DFT results

Within r2SCAN+rVV10, Al_Ag⁰ in NiAgCu4Al2 (R3m, #160) (32-atom cell, from the pure elements) is found to have an E_f of -0.66 eV.

A sheet of CaOBr (C2/m) (2 layers) was studied in rVV10 (remark: doubtful), where its conduction-band effective mass equals 0.89 m₀.

Within LDA, Zn_Na⁰ in NaZnSb (P4/nmm, #129) (under -1.5% of biaxial strain in the (001) plane, 24-atom cell, from the pure elements) (remark: doubtful: it includes the strain energy of another functional's geometry) is found to have an E_f of 1.97 eV.

Within SevenNet-l3i5 (machine-learned potential), GdLa2O3 (P-3m1, #164) is found to have a lowest optical phonon frequency at Γ (imaginary shown as negative) of 70.84 cm^-1.

rhombohedral BaBiO3 was studied in r2SCAN+rVV10, where its computed max. energy gap near EF equals 0.366 eV and its computed occupied-unoccupied gap equals 0.366 eV.

O_i⁰ in CaMgNiGe2 (I-4m2, #119) (25-atom cell) was studied in HSE06, where its density of states within about 0.4 eV of the Fermi energy equals 0.289 states/eV per atom.

Within HSE06, I substituting for Se (site 2 of 3) in a sheet of Mo2Se3Te (1 in 18) is found to have a computed max. energy gap near EF of 1.522 eV and a computed occupied-unoccupied gap of 0.000 eV.

Zn_Cu (site 3 of 3) in Sr2LaCu9 (C2/m, #12) (1 in 27) was studied in HSE03, where its density of states within about 0.4 eV of the Fermi energy equals 0.431 states/eV per atom.

the La5As4Bi(110) surface (I4/mmm, #139) (6.2 Å film) was studied in rev-vdW-DF2 (remark: doubtful), where its electron work function equals 3.71 eV.

LiO (C2/m, #12) was studied in HSE06, where its a equals 5.657 Å, its cell parameter along the b axis equals 3.469 Å, its cell length c equals 3.883 Å and its lattice angle β of the conventional cell equals 112.4 deg.

V substituting for Zn in ilmenite-type ZnTiO3 (R-3) (1 in 14) was studied in PBEsol+DMFT, where its maximum long-time d-shell magnetic moment in the paramagnetic phase equals 2.884 μB and its maximum equal-time d-shell moment equals 2.998 μB.

Within vdW-DF3-opt1, Li4BaBi2 (R-3m) is found to have a computed minimum direct band gap of 0.735 eV.

Within HSE06+D3(BJ), Bi4Sb2SeTe8 (P3m1, #156) is found to have a computed max. energy gap near EF of 0.615 eV and a computed occupied-unoccupied gap of 0.615 eV.

Within PBEsol, the ZrAu3(100) surface (Pmmn, #59) (4.8 Å film) (remark: doubtful) is found to have a density of states within about 0.2 eV of the Fermi energy of 0.659 states/eV per atom.

Within vdW-DF2, the Ca4PbTe5(100) surface (I4/mmm, #139) (9.0 Å film) is found to have an E_vac − E_VBM of 4.86 eV.

Within MACE-MPA-0 (machine-learned potential), IrPdSi2 (Pmc21, #26) is found to have a formation enthalpy of -0.62 eV/atom.

Within HSEsol+SOC, the L21 TaNi2Al(110) surface (6.3 Å film) is found to have a density of states within about 0.2 eV of the Fermi energy of 0.555 states/eV per atom.

N_O (site 1 of 3) in Mg5ZnO6 (P-4m2, #115) (1 in 12) was studied in TASK, where its computed occupied-unoccupied gap equals 1.411 eV.

Within PBEsol, V3Mo5N8 (P-6m2) is found to have a formation enthalpy of -0.85 eV/atom.

Within r2SCAN, Ga substituting for Mg (site 1 of 2) in Mg3MoN4 (Pmn21) (1 in 12) is found to have a cell spin magnetic moment of 1 μB and a largest on-site spin moment of 0.238 μB.

Within r2SCAN, HfRhAs (Pnma, #62) is found to have an a of 6.575 Å, a cell parameter along the b axis of 3.901 Å and a cell length c of 7.567 Å.

Within MACE-MPA-0 (machine-learned potential), Ca3CuN2O (P4/mmm) is found to have a bulk modulus B of 83 GPa.

S_Se⁰ in a sheet of ordered PtS1.5Se0.5 (36-atom cell) was studied in HSE06, where its thickness d from the bottommost to the topmost atom equals 2.822 Å, its mean outward NN displacement Δr around the defect equals -0.008 Å and its displacement d_max of the most displaced host atom equals 0.039 Å.

Mn_Zn (site 1 of 2) in ordered Cd0.2Hg0.4Zn0.4Se (Cm, #8) (1 in 6) was studied in PBE0-1/3, where its computed max. energy gap near EF equals 2.015 eV, its computed occupied-unoccupied gap equals 2.015 eV, its cell spin magnetic moment equals 5 μB and its largest on-site spin moment equals 4.606 μB.

F_O (next to 1 Ir and 5 Li) in Li4IrO5 (I4/m, #87) (20% F) was studied in PBEsol (remark: doubtful: the average over energy may be far from the value at the Fermi level itself, and can even change the other way), where its density of states within about 0.4 eV of the Fermi energy equals 0.461 states/eV per atom.

Within MS-B86bl, Ag_Ga⁰ in BaMg2AgGa (I4mm, #107) (25-atom cell, from the pure elements) (remark: doubtful: it includes the strain energy of another functional's geometry) is found to have an E_f of 0.23 eV.

Within SOGGA11, vanadium replacing indium in L12 Pt3In (Pm-3m, #221) (1 in 8) is found to have a density of states within about 0.4 eV of the Fermi energy of 0.642 states/eV per atom.

Within PBEsol, Bi_S (site 2 of 3) in Pb6S5Te (P-3m1, #164) (1 in 15) (remark: doubtful: the moment doesn't fit the electron count, so bands are partly filled on this k-mesh) is found to have a computed occupied-unoccupied gap of 0.000 eV.

Bi5Se8 (F-43m, #216) was studied in WC, where its density of states within about 0.4 eV of the Fermi energy equals 0.437 states/eV per atom.

Br_S (next to 2 Ac and 1 Y) in Cs2AcYS4 (P2/m, #10) (1 in 16) was studied in PBEsol, where its substitution energy equals 0.62 eV.

Within HSE06, the (110) surface of SrLa2 (I4/mmm) (5.3 Å film) (remark: doubtful) is found to have a density of states within about 0.2 eV of the Fermi energy of 1.162 states/eV per atom.

Hg5S3Se2 (C2) was studied in PBEsol, where its formation enthalpy equals -0.20 eV/atom.